Simulation summary

Crystal & System & Theory & Remark & ε(0/-1) − E_VBM, a-In3GaZn2O8 [eV] \\
\hline
Al substituting for In, with H added, near the a-HfO2/a-In3GaZn2O8 interface & within non-crystalline In3GaZn2O8, 1.5 Å from interface no. 1 & DFT (r2SCAN) & one site in one model; a metastable level in HSE06; the glass itself may hold the carrier; the same calculation in HSE06 missed its lab check & 0.46 \\